At the r²SCAN level, a HfMnSi(101) slab [Pnma, no. 62] (top layer HfSi, then Hf) shows a work function of 3.76 eV.
According to r²SCAN, a La2Ag3InGa4(100) slab [P-4m2, no. 115] (top layer LaAgInGa2, then LaAg2Ga2) has a work function of 4.05 eV.
According to r²SCAN, the (111) surface of RuGa2 [Fddd] (ending in Ga over Ga and Ru) has a work function of 4.56 eV.
According to r²SCAN, an ordered TiGe0.125Si0.875(1-11) slab [P-1, no. 2] (top layer GeSi3, then 4 Ti) has a work function of 4.44 eV.
At the r²SCAN level, a Zr3SiC(001) slab [Cmcm, no. 63] (top layer ZrSi, then Zr) shows a work function of 3.68 eV.
According to r²SCAN, a Mo8P5(001) slab [Pm, no. 6] (top layer Mo, then Mo and P) has a work function of 4.51 eV.
At the r²SCAN level, a NdCuIn(11-21) slab [P-62m, no. 189] (top layer CuIn, then Nd) shows a work function of 3.89 eV.
At the r2SCAN+rVV10 level, the (001) surface of SrCoP [P4/nmm] (ending in Sr over P) shows a work function of 3.21 eV.
At the r²SCAN level, a MgIn2Sn(101) slab [P4mm, no. 99] (top layer In, then Mg) shows a work function of 3.94 eV.
At the r²SCAN level, a Zr3CoNiIrAl3(10-10) slab [P-6, no. 174] (top layer Al, then Ir) shows a work function of 4.57 eV.
At the r²SCAN level, the (100) surface of Fe2VSi [Fm-3m] (ending in half a plane of VSi over 2 Fe) shows a work function of 4.09 eV.
According to r²SCAN, the (01-12) surface of 33R-SiC [R3m] (ending in C over Si, C, Si (out of SiC) and C) has a work function of 5.21 eV. Measurements on SiC (phase not stated) find a work function of 3.5 eV (thermionic emission).
At the r²SCAN level, an YNiSi3(001) slab [Cmmm, no. 65] (top layer NiSi2, then YSi) shows a work function of 5.17 eV.
At the r²SCAN level, a HfCoGa(11-21) slab [P-62m, no. 189] (top layer Co, then Ga) shows a work function of 4.43 eV.
At the r²SCAN level, a TaNi3Pt4(001) slab [I4/mmm, no. 139] (top layer 2 Pt, then TaNi) shows a work function of 4.85 eV.
At the r²SCAN level, a Fe3GaGe2(10-10) slab [P6/mmm, no. 191] (top layer half a layer of FeGa, then Ge) shows a work function of 4.53 eV.
At the r²SCAN level, a (001) slab of CuTa2O6 (copper(II) tantalate) [P4_2/mnm, no. 136] (top layer half a layer of CuO2, then TaO2) shows a work function of 6.94 eV.
At the r²SCAN level, the (10-10) surface of FeCo3Ga2 [P-3m1] (ending in FeCo2Ga over Co2Ga2) shows a work function of 4.43 eV.
According to r²SCAN, the (100) surface of YGa6 [P4/nbm] (ending in 2 Ga over 2 Ga) has a work function of 4.27 eV.
At the r²SCAN level, a (110) slab of Mo3P (trimolybdenum phosphide) [I-42m, no. 121] (top layer Mo, then 2 Mo) shows a work function of 4.06 eV.
According to r²SCAN, an ordered Hf0.2Zr0.8C(101) slab [I4/mmm, no. 139] (top layer C, then Hf) has a work function of 4.27 eV.
According to r²SCAN, a (100) slab of UAs2 (uranium diarsenide) [P4/nmm, no. 129] (top layer UAs2, then UAs2) has a work function of 4.14 eV.
At the r2SCAN+rVV10 level, a La3HfBi5(11-20) slab [P6_3/mcm, no. 193] (top layer Bi, then 2 La) shows a work function of 3.39 eV.
At the r²SCAN level, the (101) surface of tetragonal Fe3B [I-4] (ending in 2 Fe over FeB) shows a work function of 4.33 eV.